Calculated properties

1. NaCl-type strontium monoxide, +3% biaxial strain in the (110) plane: HSE06 hybrid DFT mean electron mass 0.51 m_e; vs measured: unstrained SrO (Fm-3m): electron mass 0.77 m_e (polaron, Hall mobility)
2. Ac2HfN2Te2 (I4/mmm): mBEEF mean electron mass 0.33 m_e
3. Sr2LaTaO6 (R-3): DFT (PBEsol) mean electron mass 0.67 m_e
4. SrSnP2O8 (C2/m): r2SCAN-L mean electron mass 0.65 m_e
5. C6H6In2F2O4 (P-1): r2SCAN+D3(BJ)-ATM mean electron mass 0.98 m_e
6. C34H16 (P2_1/c), -2.25% biaxial strain in the (001) plane, other dimensions held: SCC-DFTB+LJ (tight binding) mean electron mass 5.75 m_e
7. hexagonal strontium nickelate (P6_3/mmc), -3% uniaxial strain along [1-100]: r2SCAN+rVV10 (remark: doubtful) mean electron mass 1.29 m_e
8. Ag2BiSbO4 (C2), on the lattice of K2BiSbO4: r2SCAN+D3(BJ) mean electron mass 0.67 m_e
9. dialuminum triselenide (Al2Se3) (Imm2): HSE06 hybrid DFT (remark: doubtful) mean electron mass 0.36 m_e
10. YGaN2 (P-3m1): DFT (PBEsol) (remark: doubtful: the gap is so narrow that the bands may be inverted) mean electron mass 0.24 m_e
11. cubic SrSnO3 (Pm-3m), +3% biaxial strain in the (111) plane, other dimensions held: DFT (PBEsol) mean electron mass 0.16 m_e
12. Mg2HfGeO6 (R3), +1.2% uniaxial strain along [0001]: DFT (PBEsol) mean electron mass 0.45 m_e
13. ZnAl4As4S (R3m), -3.6% biaxial strain in the (0001) plane: r2SCAN meta-GGA mean electron mass 0.33 m_e
14. Ge2N2O (Imm2), -1% biaxial strain in the (100) plane: PBEsol+D3(BJ) mean electron mass 0.33 m_e
15. ordered Sr5N2Se0.5S1.5 (P1), -3% biaxial strain in the (010) plane: DFT (PBEsol) mean electron mass 0.28 m_e
16. scheelite lutetium orthoniobate: HSE06 hybrid DFT (remark: doubtful) mean electron mass 2.15 m_e
17. C17H10N5O8S4 (P-1): rMS-RPBEl (remark: doubtful) mean electron mass 6.75 m_e
18. AlB2N3 (C2/m), at 0.5 GPa: r2SCAN+rVV10 (remark: doubtful) mean electron mass 0.67 m_e
19. Cu3TaS3Te (R3m), +2% uniaxial strain along [1-100], other dimensions held: HSE06 hybrid DFT mean electron mass 1.08 m_e
20. C4H4N6S2 (C2/c): vdW-DF2 (remark: doubtful) mean electron mass 4.77 m_e
21. AgCd2InSe4 (Cm): mTASK mean electron mass 0.15 m_e
22. HgInTeI (P3m1), -0.8% biaxial strain in the (0001) plane: SCAN mean electron mass 0.14 m_e
23. YSb2O4Cl (P4/mmm): r2SCAN meta-GGA mean electron mass 0.28 m_e
24. Cu2ZnSnO4 (P1): BLYP mean electron mass 0.46 m_e
25. SrCu2SiS4 (I-42m): DFT-LDA mean electron mass 0.48 m_e
26. LiVPtCd (F-43m): r2SCAN meta-GGA mean electron mass 0.44 m_e
27. BaAl2TiO6 (P4/mmm): LAK mean electron mass 1.12 m_e
28. Li2AgTaSeS3 (Cc): r2SCAN meta-GGA (remark: doubtful) mean electron mass 3.19 m_e
29. CdI2-type silicon(IV) sulfide, +4.5% shear strain between [0001] and [11-20]: rMS-RPBEl (remark: doubtful) mean electron mass 0.39 m_e
30. scheelite-type lutetium vanadate: DFT (PBEsol) mean electron mass 2.07 m_e
31. Cu2CdSiSeS3 (P1): DFT (PBEsol) mean electron mass 0.15 m_e
32. Sr4PBiS (I4mm), at 2 GPa: v2-sregTM (remark: doubtful) mean electron mass 0.14 m_e